Computed values

Calculations on (CH3)3CN ligand loss, Mo((CH3)3CN)2(N(CH3)2)2* → Mo((CH3)3CN)(N(CH3)2)2* + (CH3)3CN*, on the (321) surface of molybdenum carrying 9.0 preadsorbed NH per nm² (slab cell with a surface area of 1.67 nm²) with harmonic transition-state theory on RPBE//rev-vdW-DF2 (remark: the barrier may be far too high, as the path may not begin at the reactant's lowest pose; the layer rearranges into a higher form than its reference, and a lower one may exist; the search may have missed a lower arrangement of the layer; DFT didn't follow the whole path; may be too fast, as any rise to the separated fragments isn't counted) yield a log10 of the reaction probability per collision from the gas (300 °C, if the layer doesn't block it) of -46.4.
Calculations on the reaction Rh(MeCp)(chd)* → Rh(cyclo[C(CH2)CHCHCHCH])(chd)* + H* on Rh(211) precovered with 1.7 (MeCp) per nm² (1.78 nm² cell, chd: 1,3-cyclohexadiene) with harmonic transition-state theory on RPBE//rev-vdW-DF2 (remark: the layer has a lower arrangement that the search missed; may be too fast, as any rise to the separated fragments isn't counted) yield a log10 of the reaction probability per collision from the gas (300 °C, if the layer doesn't block it) of -14.5.
Calculations on the reaction Ru(CH2CHCHCH2)(PhEt)* → Ru(cyclo[C(CHCH3)CHCHCHCHCH])(CH2CHCHCH2)* + H* on Ru(0001) precovered with 5.0 O per nm² (1.59 nm² cell, PhEt: ethylbenzene) with harmonic transition-state theory on optB88-vdW//rev-vdW-DF2 (remark: the same calculation in rev-vdW-DF2 missed its lab check on clean surfaces' barriers; may be too fast, as any rise to the separated fragments isn't counted) yield a log10 of the reaction probability per collision from the gas (300 °C, if the layer doesn't block it) of 0.0.
With harmonic transition-state theory on r²SCAN+rVV10//rev-vdW-DF2, we obtain for CH3OH* → CH2OH* + H* on Ir(111) precovered with 2.9 PF3/nm² (slab cell with a surface area of 1.03 nm²) (remark: the same calculation in rev-vdW-DF2 missed its lab check on clean surfaces' barriers; any barrier to entering the layer is left out) a log10 of the reaction probability per collision from the gas (300 °C, if the layer doesn't block it) of -1.6.